DFT results

At the r2SCAN meta-GGA level, HfMoSi (101) [Pnma, #62] (remark: on (101), next to Hf and Mo) shows a barrier to splitting adsorbed N2 in r2SCAN of 1.11 eV, a transition-state energy for splitting N2 in r2SCAN of -1.070 eV and an energy of N2's fragments side by side in r2SCAN of -5.17 eV.
According to r²SCAN+U, Ho8Cr7WO32 [I222, #23] (remark: 4f moments left out) has a largest atomic moment of 1.45 μB, a magnetisation of 0.15 T and a lead of parallel spins over the best other order of 3 meV per magnetic atom.